Computed values

According to r2SCAN on HSE06 geometries, a Tc dopant on an Al site in sapphire (aluminum(III) oxide) (charge 0, spin 1, about C1 symmetry, nucleus: Al with 6 O at 1.83 to 1.98 Å, 3.27 Å from the atom with the most spin) (remark: the isotropic part lacks core polarization) has an isotropic component of the aluminum-27 hyperfine interaction of 7.83 MHz and a ²⁷Al anisotropic hyperfine constant b (A∥ = a + 2b) of 0.86 MHz.
According to PBEsol on HSE06 geometries, a complex of a Li dopant on an Al site and a Sc dopant on an Al site in wurtzite aluminium nitride (space group No. 186) (charge 0, spin 1, about Cs symmetry, nucleus: Al with 4 N at 1.87 to 1.88 Å, 1.88 Å from the atom with the most spin, mean of 2 alike) (remark: the isotropic part lacks core polarization) has an isotropic component of the aluminum-27 hyperfine interaction of -10.6 MHz and a ²⁷Al anisotropic hyperfine constant b (A∥ = a + 2b) of 0.33 MHz.